First-principles data

compound, space group, theory, result
Ga2NiLa, Cmcm, r2SCAN meta-GGA, V/N 19.8 Å^3/atom
metaboric acid, P21, HSE06 hybrid DFT, computed direct band gap 9.15 eV
ordered Rb0.5Li0.5Cl, Cmcm, TASK, computed TASK band gap indirectness (E_dir − Eg) 0.00 eV
CsKLa2O4, Pm, r2SCAN meta-GGA, V/N 20.2 Å^3/atom
BaAuSb2, P4/nmm, r²SCAN+rVV10, calculated density 7.97 g/cc; energy above the lowest-energy combination of other phases 143 meV atom⁻¹; cohesive energy Ec 3.56 eV atom⁻¹; DOS at the Fermi level 0.54 per eV per atom
GeAsSe, Pnna, r2SCAN meta-GGA, magnetization M 0.00 μB/atom
Ti4RhN3, R-3m, r2SCAN meta-GGA, enthalpy of formation -1.62 eV atom⁻¹
TbScW2C3, Cm, "PBEsol, Reuss's bound at 300 K", PBEsol-calculated K_Reuss at room temperature 170 GPa